## the reaction cyclo[CCHCHCHCHCH]* → CHCHCHCHCHC* on Al/Ru-terminated RuAl(110)
RPBE//rev-vdW-DF2 results
remark: not checked against measurements
reaction energy (each species adsorbed separately): -0.17 eV

## first transition state in the aqueous cleavage of the Si-C bond of SiF3-CH2Cl (a cluster model of a low-k film, as made or after a plasma) by acid hydrolysis with H3O⁺, 3 further explicit waters, etchant at 1 mol/L, associative path; at this point: Si-O forms and H transfer
ωB97M-V/SMD//B3LYP-D4 results
Si-C Wiberg bond order (bond to the leaving group): 0.71
intrinsic atomic orbital charge on the central Si: 1.95 e
intrinsic atomic orbital charge on the leaving C: -0.69 e
Si-O Wiberg bond order (forming bond): 0.45

## amorphous In-Ga oxide (In:Ga = 1:5), O atom (bonded to 1 In and 2 Ga; 2.68 Å from the defect) at an O vacancy holding one H (charge -1; as H on metal; the missing O was bonded to 1 In and 2 Ga; nearest metals Ga at 1.8 Å, In at 2.1 Å, Ga at 2.1 Å, Ga at 3.4 Å and Ga at 3.6 Å)
LAK on r²SCAN geometries results
remark: such values missed their lab check; a learned potential made the glass; metals trap two of the electrons, and in HSE06 such forms are almost never as stable as charge +1
quadrupole coupling C_Q of ¹⁷O: 4.59 MHz

## first intermediate along the water-hydrolysis pathway of the Si-Ge bond of SiH2(GeH3)-GeH3 (SiGe cluster) in aqueous solution, 6 further explicit waters, in pure water, associative path; at this point: adduct
B3LYP-D4/C-PCM results
Si-Ge distance (bond to the leaving group): 2.590 Å
Si-O distance (new bond): 1.887 Å
angle between the new bond and the bond to the leaving group: 173 degrees

## diamond cubic Si (Fd-3m, no. 227), S-Ga pair (S_Si–Ga_Si), charge 0, spin 1/2, about C3v symmetry, nucleus: Si with 3 Si at 2.35 Å and 1 S at 2.39 Å, with the most spin, mean of 3 alike
HSE06 results
remark: probably depends on the cell's size
net spin on the atom (in its Voronoi cell): 0.110 electrons
net s spin on the atom (in its PAW sphere): 0.004 electrons
net p spin on the atom (in its PAW sphere): 0.035 electrons
net d spin on the atom (in its PAW sphere): 0.001 electrons

## amorphous 5:1:6 indium-gallium-zinc oxide, Ga atom (bonded to 4 O; 3.25 Å from the defect) at an O vacancy with one H 2.7 Å away (charge -1; as H on metal; the missing O was bonded to 2 In and 2 Zn; the metals nearest to the vacant site are In at 1.7 Å, Zn at 1.9 Å, In at 2.0 Å, Zn at 2.7 Å and Ga at 3.6 Å)
LAK on r²SCAN geometries results
remark: such values missed their lab check; a learned potential made the glass; it may ionize in a larger cell; metals trap two of the electrons, and in HSE06 such forms are almost never as stable as charge +1; the sign means little, as η is near 1
quadrupole coupling C_Q of ⁷¹Ga: 20.7 MHz

## second transition state in the aqueous cleavage of the Ge-O bond of Ge(OH)3-OSiH3 (a cluster model of SiGe's oxide) by OH⁻, 2 further explicit waters, etchant at 1 mol/L, associative path; at this point: Ge-O breaks
ωB97M-V/SMD//B3LYP-D4 results
Ge-O Wiberg bond order (bond to the leaving group): 0.14
intrinsic atomic orbital charge on the central Ge: 1.74 e
intrinsic atomic orbital charge on the leaving O: -1.05 e

## silanol-terminated SiO2 (α-cristobalite, (101) face) with 4.9 single ≡Si–OH sites per nm², I atom (bonded to Ta; one of 5 alike) of intact adsorbed TaI5, θ = 0.61 nm⁻²
PBEsol ΔSCF on r²SCAN+rVV10 geometries results
remark: not checked against measurements
core-level I 3d5/2 binding-energy shift (relative to I bonded to Ta in gaseous TaI5, a mean over 5 such atoms): -0.72 eV

## Mo (Im-3m), Mg-C pair (Mg on Mo's site and interstitial C), 108-site supercell, 2.24 Å apart, sharing 4 host neighbours, C beside 5 Mo
PBEsol on rescaled r²SCAN geometries results
remark: not checked against measurements; the interaction reaches far, so further shells and periodic images may matter
binding energy (positive if they attract): 0.094 eV

## InGaZnO4 quenched into the amorphous state at 270 K ps⁻¹, Zn atom (neighbours O at 1.91, 1.99 and 2.03 Å; H at 1.70 Å; nearest metal Zn at 2.87 Å; 1.7 Å from the defect) at an O vacancy holding one H (charge -1; as H on metal; the missing O was bonded to 1 In, 1 Ga and 2 Zn; nearest metals Ga at 1.7 Å, Zn at 1.9 Å, In at 2.1 Å, Zn at 2.2 Å and Zn at 3.4 Å)
r²SCAN ΔSCF results
remark: not checked against measurements; a learned potential made the glass; metals trap two of the electrons, and in HSE06 such forms are almost never as stable as charge +1; without the cell's charged background, about 0.2 eV higher per unit of positive charge
core-level Zn 2p binding-energy shift (relative to its element's mean in the defect-free film): 0.24 eV

## amorphous 1:2:1 indium-gallium-zinc oxide, O atom (bonded to 1 In and 2 Ga; 3.89 Å from the defect) at an O vacancy with one H 3.9 Å away (charge -1; as H on metal; the missing O was bonded to 2 Ga and 1 Zn; the metals nearest to the vacant site are Ga at 1.3 Å, Ga at 2.1 Å, In at 2.1 Å, Ga at 3.3 Å and Ga at 3.4 Å)
r2SCAN results
remark: such values missed their lab check; a learned potential made the glass; metals trap two of the electrons, and in HSE06 such forms are almost never as stable as charge +1; the sign means little, as η is near 1
quadrupole coupling C_Q of ¹⁷O: 5.30 MHz
field-gradient asymmetry η: 0.96

## cubic GaP, Ge substituting for P, charge 0, spin 1/2, about C1 symmetry, nucleus: P with 4 Ga at 2.36 to 2.39 Å, 3.8 Å from the atom with the most spin
HSE06 results
remark: sensitive to the k-mesh
net spin on the atom (in its Voronoi cell): 0.056 electrons
net s spin on the atom (in its PAW sphere): 0.002 electrons
net p spin on the atom (in its PAW sphere): 0.035 electrons

## elementary step CHCNH* → CHCN* + H* at the Co/Si-terminated (110) surface of CoSi2
RPBE//rev-vdW-DF2 results
activation barrier from the adsorbed reactant: 1.11 eV

## amorphous Ga-Zn oxide (Ga:Zn = 5:1), O atom (bonded to 2 Ga and 2 Zn; 3.34 Å from the defect) at an O vacancy (charge 0; the missing O was bonded to 3 Ga; nearest metals Ga at 1.6 Å, Ga at 1.7 Å, Ga at 2.3 Å, Ga at 3.2 Å and Ga at 3.3 Å)
r2SCAN results
remark: not checked against measurements; a learned potential made the glass; includes a lasting rearrangement of the glass; with the core hole its sign may differ
initial-state O 1s binding-energy shift (relative to its element's mean in the defect-free film): 0.20 eV
initial-state O 1s binding-energy shift (relative to the same atom without the defect): -0.20 eV

## interfacial Si vacancy (V_Si) at SiO2/Si(001), model 3, 7.6 Å into the Si from interface 1, at a site bonded to 4 Si
r2SCAN results
remark: one site in one model; shallow levels aren't counted
stable charge with the Fermi level at the VBM of Si: 1 e
stable charge with the Fermi level at the CBM of Si: -2 e

## the reaction Pt(CH2CHCH2)2* → Pt(CH2CHCH2)(CH2CHCH)* + H* on Si-terminated PtSi(011) (axes b < a < c) precovered with 5.7 I per nm², 1.58 nm² cell
harmonic transition-state theory on optB88-vdW//rev-vdW-DF2 results
remark: the same calculation in rev-vdW-DF2 missed its lab check on clean surfaces' barriers; only an estimate, as no saddle converged; may be too fast, as any rise to the separated fragments isn't counted
log10 of the reaction probability per collision from the gas (300 °C, if the layer doesn't block it): -9.1

## pristine Co(0001), C atom (in CH3; bonded to 3 H, and to 3 Co of the surface) of the adsorbed product of the step InMe3 → InMe2* + Me*, θ = 1.19 nm⁻²
PBEsol ΔSCF on r²SCAN+rVV10 geometries results
remark: not checked against measurements; the product may have lower forms
core-level C 1s binding-energy shift (relative to C bonded to 3 H and In in gaseous InMe3, after adding the adsorbate-free surface's work function): -0.46 eV

## In-Ga-O in the amorphous phase (In:Ga at. ratio 1:2), Ga atom (neighbours O at 1.95, 1.97, 1.98 and 2.12 Å; H at 1.59 Å; nearest metal Ga at 3.02 Å; 1.59 Å from the defect) at an O vacancy holding two H (charge 0; as two H on metals; the missing O was bonded to 3 Ga; nearest metals Ga at 1.9 Å, Ga at 2.3 Å, Ga at 2.4 Å, Ga at 2.9 Å and Ga at 3.0 Å)
LAK on r²SCAN geometries results
remark: such values missed their lab check; a learned potential made the glass
quadrupole coupling C_Q of ⁷¹Ga: -23.6 MHz
field-gradient asymmetry η: 0.64

## N3≡Ga• dangling bond near the SiO2/GaN polar-face interfaces, 0.7 Å into the GaN from interface 1, the Ga face, (0001), of GaN against SiO2, total charge 0, reaction: among the atoms of Ga-H + NH3, a step that breaks Ga-H and N-H and forms Ga-N and H-H
r2SCAN results
remark: one path at one site in one model; a more direct path may be much lower; not checked against measurements
energy of the transition state relative to the neutral passivated site alone and NH3 in the gas: 0.00 eV

## a Ge dangling bond (backed by two Ge and one Si) with added SH near the interface of SiO2 on relaxed Si0.25Ge0.75(001), 0.5 Å into the Si0.25Ge0.75 from interface 2
HSE06 results
remark: one site in one model; shallow levels aren't counted; a lower structure may be missing; its depth differs with its charge
stable charge across the gap of Si0.25Ge0.75: 0.00 e

## Hf1 O4 Zr1 (Pc, no. 7), Ta substituting for Hf, M_tot = 1 μ_B at q = -2, M_tot = 0 μ_B at q = -3
HISS results
remark: one charge is never the lowest (negative U); this method missed its lab check
transition level above valence band (-2/-3): 5.87 eV
transition level below conduction band (-2/-3): 0.62 eV

## monoclinic ZrO2, Ta-Ca pair (Ta_Zr–Ca_Zr), charge 0, spin 1/2, about C1 symmetry, nucleus: Ta with 7 O at 1.85 to 2.27 Å, part of the defect, 4.4 Å from the atom with the most spin
DD-PBE0 on HSE06 geometries results
remark: this charge is never the stable one
net spin on the atom (in its Voronoi cell): 0.000 electrons

## Al1 Sc1 (Pm-3m, no. 221), Cr substituting for Al
RPBE on r²SCAN geometries results
magnetic moment of Cr: 2.57 μB

## sphalerite (ZnS), Ga interstitial migration, path: the lowest for long-range travel, charge +3
r2SCAN results
remark: a rival form or path lies close; not checked against measurements
migration volume (positive if pressure raises the barrier): 2.9 Å³
slope of the migration barrier with tensile biaxial strain in the (001) plane (minimum over orientations): -90 meV/%
slope of the migration barrier with tensile biaxial strain in the (001) plane (maximum over orientations): 32 meV/%
slope of the migration barrier with tensile strain under uniaxial stress along [110] (minimum over orientations): -46 meV/%
slope of the migration barrier with tensile strain under uniaxial stress along [110] (maximum over orientations): 37 meV/%